Calculations on Zr2RuGa3 (space group P63/mmc) with vdW-DF3-opt2 (remark: doubtful: it includes the strain energy of another functional's geometry) yield a heat of formation of -0.58 eV per atom.
Calculations on Ba4ZnAg2Al (space group Pmm2) with GAM yield an electronic density of states near the Fermi level (within about 0.4 eV) of 0.976 states/eV per atom.
Calculations on Be_Cu in copper (with 1.85% beryllium) with PBEsol+D3(BJ) yield an electronic density of states near the Fermi level (within about 0.4 eV) of 0.291 states/eV per atom.
With rev-vdW-DF2, we obtain for neutral Al_Ti (3-fold site) in Ti2MoAlC2 (space group P63mc) (48-atom supercell, referenced to the pure elements) (remark: doubtful: it includes the strain energy of another functional's geometry) a formation enthalpy of 1.89 eV.
Calculations on ScAuGa (space group P63/mmc) with GGA-PBEsol yield an electronic density of states near the Fermi level (within about 0.2 eV) of 0.684 states/eV per atom, a polycrystalline shear modulus in the Voigt-Reuss-Hill approximation of 52.09 GPa, a Young's modulus (Voigt–Reuss–Hill average) of 135.1 GPa, a C11 of 231.0 GPa, a C12 of 99.92 GPa and a C13 of 75.43 GPa.
Calculations on the (10-10) surface of ScZr8 (space group P6/mmm) (22.3 Å film) with HSE12 yield an electronic density of states near the Fermi level (within about 0.2 eV) of 0.642 states/eV per atom.
With HSE, we obtain for LiBa2CuP2 (space group P-6m2) a calculated minimum direct energy gap of 1.264 eV and a hole effective mass m_h* harmonically averaged over directions of 0.237 m_0.
Calculations on the (11-20) surface of CaPtAs (space group P-6m2) (4.2 Å film) with GGA-PBEsol yield a vacuum work function of 3.64 eV.
Calculations on CaZn2Al2 (space group I4/mmm) with DFT-LDA (remark: doubtful: it includes the strain energy of another functional's geometry) yield a heat of formation of -0.32 eV per atom.
Calculations on Sr2Ag6Sn (space group P-3m1) with r²SCAN yield an electronic density of states near the Fermi level (within about 0.2 eV) of 0.431 states/eV per atom.
Calculations on the (001) surface of YAgSi (space group Pnma) (thickness t = 11.9 Å) with WC yield an electronic density of states near the Fermi level (within about 0.2 eV) of 0.363 states/eV per atom.
Calculations on the (100) surface of CaCu2GeS4 (space group I-42m) (thickness t = 11.6 Å) with GGA-PBEsol yield an E_vac − E_CBM of 3.74 eV.
Calculations on the (100) surface of LaZn3Si (space group I4mm) (6.2 Å film) with GGA-PBEsol yield an electronic density of states near the Fermi level (within about 0.2 eV) of 0.507 states/eV per atom.
Calculations on CaAg2SnGe (space group Cmcm) with r²SCAN yield a calculated E_gap of 0.00 eV.
With r²SCAN, we obtain for a two-dimensional (2D) nanosheet of Cu2TeCl6 an E_vac − E_CBM of 4.40 eV.
Calculations on the (100) surface of Mg2LaInSi (space group I4mm) (thickness t = 6.6 Å) with mBEEF yield a vacuum work function of 3.75 eV.
With r²SCAN, we obtain for neutral Ga_Ni in LaRh2NiGa4 (space group R-3m) (supercell size: 32 atoms) an average outward breathing displacement of the defect's nearest neighbours of 0.044 angstrom and a maximum host-atom displacement of 0.148 angstrom.
Calculations on a neutral P-on-Al antisite in Ti6Al2P (space group P-62m) (54-atom cell) with HSE yield an electronic density of states near the Fermi level (within about 0.4 eV) of 0.527 states/eV per atom.
Calculations on a (100) film of Mg2Ag2In (about 8 Å thick (on the ordered crystal's own axes), with Au for the outermost Ag) with HSE yield a calculated E_gap of 0.00 eV.
With r²SCAN, we obtain for neutral Va_Au (site 4 of 7) in Au12In3Bi (space group Amm2) (supercell size: 32 atoms) an electronic density of states near the Fermi level (within about 0.4 eV) of 0.283 states/eV per atom.
With rVV10, we obtain for a two-dimensional (2D) nanosheet of ordered HfSe0.5Te1.5 (space group Pm) (layer number N = 1) an electronic density of states near the Fermi level (within about 0.2 eV) of 0.207 states/eV per atom.
Calculations on Sc5Ti3N8 (space group R-3m) with mBEEF yield an electronic density of states near the Fermi level (within about 0.4 eV) of 0.263 states/eV per atom.
With MACE-MPA-0 (machine-learned potential), we obtain for CsKPdH2 (space group I4mm) a polycrystalline shear modulus in the Voigt-Reuss-Hill approximation of 4.67 GPa, a Young's modulus (Voigt–Reuss–Hill average) of 12.62 GPa, a C11 of 26.59 GPa, a C12 of 14.52 GPa, a C13 of 7.28 GPa and a C33 of 20.21 GPa.
Calculations on the (11-20) surface of Hf2CSe MAX phase (thickness t = 5.1 Å) with rev-vdW-DF2 (remark: doubtful) yield an electronic density of states near the Fermi level (within about 0.2 eV) of 0.701 states/eV per atom.